With PET-MAD-S 1.6 (machine-learned potential), we obtain for Ga4In3P6As in Cm, monoclinic (-2.25% (100) biaxial strain) a volume per atom of 22.2 Å³ per atom.
With HSE06+D3, we obtain for BAsH5Br in Cmc21, orthorhombic a calculated density of 2.296 g/cm3, a mean NN distance of 1.452 angstrom, a cell length a of 7.875 angstrom, a length of lattice vector b of 6.767 angstrom, a lattice constant c of 9.267 angstrom and an avg. NN distance at the As site (3 neighbors) of 1.496 angstrom.
Calculations on Al4N2AsSb in Pmm2, orthorhombic (-1% (100) biaxial strain) with r2SCAN meta-GGA (remark: doubtful: the k-mesh, or the interpolation on it, may be too coarse) yield a volume per atom of 16.2 Å³ per atom.
With r2SCAN meta-GGA, we obtain for CdAl2O4 (cadmium aluminate) in P21/m, monoclinic (-1% (001) biaxial strain) a volume per atom of 10.1 Å³ per atom.